Formula, System, Functional, Remark, Result
gaseous MoH2Cl2, name: dichlorodihydridomolybdenum, ωB97M-V//ωB97X-D3(BJ), a ground state's spin is unsure, cation relaxation energy (E_rearranged − E_neutral geometry) -0.45 eV
gaseous Se(OMe), name: methoxoselenium, ωB97M-V//ωB97X-D3(BJ), -, "ΔE_relax (cation, neutral geometry → cation geometry) -0.18 eV; change in anion energy upon geometry optimization from the neutral structure -0.19 eV"
gaseous Bi(NH2), name: amidobismuth, ωB97M-V//ωB97X-D3(BJ), -, "ΔE_relax (cation, neutral geometry → cation geometry) -0.30 eV; change in anion energy upon geometry optimization from the neutral structure -0.05 eV"
gaseous Mn(OAc)2, name: bis(acetato)manganese, ωB97M-V//ωB97X-D3(BJ), -, "ΔE_relax (cation, neutral geometry → cation geometry) -1.64 eV"
gaseous SnMeCl3, name: trichloro(methyl)tin, ωB97M-V//ωB97X-D3(BJ), -, "ΔE_relax (cation, neutral geometry → cation geometry) -0.73 eV; change in anion energy upon geometry optimization from the neutral structure -1.44 eV"
gaseous IrO2Cl, name: chlorodioxoiridium, ωB97M-V//ωB97X-D3(BJ), -, "ΔE_relax (cation, neutral geometry → cation geometry) -0.20 eV; change in anion energy upon geometry optimization from the neutral structure -0.39 eV"
gaseous Hf(OH)2, name: dihydroxohafnium, ωB97M-V//ωB97X-D3(BJ), -, "ΔE_relax (cation, neutral geometry → cation geometry) -0.40 eV"
gaseous C2H5I, name: iodoethane, ωB97M-V//ωB97X-D3(BJ), -, "ΔE_relax (cation, neutral geometry → cation geometry) -0.04 eV"
gaseous Al(NH2)2, name: diamidoaluminium, ωB97M-V//ωB97X-D3(BJ), -, "ΔE_relax (cation, neutral geometry → cation geometry) -1.13 eV; change in anion energy upon geometry optimization from the neutral structure -0.28 eV"
gaseous GaCl3(OMe2), name: trichloro(dimethyl ether)gallium, ωB97M-V//ωB97X-D3(BJ), -, "ΔE_relax (cation, neutral geometry → cation geometry) -0.90 eV"
gaseous SiF3(OSiH3), name: trifluoro(siloxy)silane, ωB97M-V//ωB97X-D3(BJ), -, "ΔE_relax (cation, neutral geometry → cation geometry) -0.94 eV"
gaseous Co(CO)(NO)(CNMe), name: carbonyl(methyl isocyanide)(nitrosyl)cobalt, ωB97M-V//ωB97X-D3(BJ), spin-contaminated, "ΔE_relax (cation, neutral geometry → cation geometry) -0.42 eV; change in anion energy upon geometry optimization from the neutral structure -0.84 eV"
gaseous GaMe2(SiMe3), name: dimethyl(trimethylsilyl)gallium, ωB97M-V//ωB97X-D3(BJ), -, "ΔE_relax (cation, neutral geometry → cation geometry) -0.84 eV"
gaseous Sb(OH)2, name: dihydroxoantimony, ωB97M-V//ωB97X-D3(BJ), -, "ΔE_relax (cation, neutral geometry → cation geometry) -0.55 eV; change in anion energy upon geometry optimization from the neutral structure -0.28 eV"
gaseous SiCl2(NMe2), name: dichloro(dimethylamido)silicon, ωB97M-V//ωB97X-D3(BJ), -, "ΔE_relax (cation, neutral geometry → cation geometry) -1.18 eV; change in anion energy upon geometry optimization from the neutral structure -1.14 eV"
gaseous ZrCpH2, name: (cyclopentadienyl)dihydridozirconium, ωB97M-V//ωB97X-D3(BJ), -, "ΔE_relax (cation, neutral geometry → cation geometry) -0.40 eV; change in anion energy upon geometry optimization from the neutral structure -0.16 eV"
gaseous GeH(OH), name: hydrido(hydroxo)germanium, ωB97M-V//ωB97X-D3(BJ), -, "ΔE_relax (cation, neutral geometry → cation geometry) -0.27 eV; change in anion energy upon geometry optimization from the neutral structure -0.14 eV"
gaseous GeMe3(CF3), name: trimethyl(trifluoromethyl)germane, ωB97M-V//ωB97X-D3(BJ), -, "ΔE_relax (cation, neutral geometry → cation geometry) -1.33 eV"
gaseous BiH3, name: bismuth trihydride, ωB97M-V//ωB97X-D3(BJ), -, cation relaxation energy (E_rearranged − E_neutral geometry) -1.36 eV
gaseous SiH(vinyl), name: hydrido(vinyl)silicon, ωB97M-V//ωB97X-D3(BJ), -, "ΔE_relax (cation, neutral geometry → cation geometry) -0.44 eV; change in anion energy upon geometry optimization from the neutral structure -0.06 eV"
gaseous HfF2Cl2, name: dichlorodifluorohafnium, ωB97M-V//ωB97X-D3(BJ), -, "ΔE_relax (cation, neutral geometry → cation geometry) -0.74 eV"
gaseous SnMe(NH2), name: amido(methyl)tin, ωB97M-V//ωB97X-D3(BJ), -, "ΔE_relax (cation, neutral geometry → cation geometry) -0.30 eV; change in anion energy upon geometry optimization from the neutral structure -0.19 eV"
gaseous Si(OMe)3(OAc), name: (acetato)trimethoxysilane, ωB97M-V//ωB97X-D3(BJ), -, "ΔE_relax (cation, neutral geometry → cation geometry) -1.01 eV"
gaseous SnH2Me, name: dihydrido(methyl)tin, ωB97M-V//ωB97X-D3(BJ), -, "ΔE_relax (cation, neutral geometry → cation geometry) -0.84 eV; change in anion energy upon geometry optimization from the neutral structure -0.55 eV"
gaseous Pt(OAc), name: (acetato)platinum, ωB97M-V//ωB97X-D3(BJ), spin-contaminated, "ΔE_relax (cation, neutral geometry → cation geometry) -0.60 eV"
gaseous Mg(iPr-amd)2, "name: bis(N,N'-diisopropylacetamidinato)magnesium", ωB97M-V//ωB97X-D3(BJ), -, "ΔE_relax (cation, neutral geometry → cation geometry) -0.23 eV"
gaseous PtCl3, name: platinum trichloride, ωB97M-V//ωB97X-D3(BJ), -, "ΔE_relax (cation, neutral geometry → cation geometry) -0.47 eV; change in anion energy upon geometry optimization from the neutral structure -0.17 eV"
gaseous BH(NH3), name: amminehydridoboron, ωB97M-V//ωB97X-D3(BJ), a ground state's spin is unsure, "ΔE_relax (cation, neutral geometry → cation geometry) -0.41 eV"
gaseous InMe2(NC4H8), name: dimethyl(pyrrolidino)indium, ωB97M-V//ωB97X-D3(BJ), -, "ΔE_relax (cation, neutral geometry → cation geometry) -0.66 eV"
gaseous Li(allyl), name: (allyl)lithium, ωB97M-V//ωB97X-D3(BJ), -, "ΔE_relax (cation, neutral geometry → cation geometry) -0.39 eV"
gaseous SbHMe2, name: hydridodimethylantimony, ωB97M-V//ωB97X-D3(BJ), -, "ΔE_relax (cation, neutral geometry → cation geometry) -0.52 eV"
gaseous TeCl(NMe2), name: chloro(dimethylamido)tellurium, ωB97M-V//ωB97X-D3(BJ), -, "ΔE_relax (cation, neutral geometry → cation geometry) -0.44 eV; change in anion energy upon geometry optimization from the neutral structure -1.20 eV"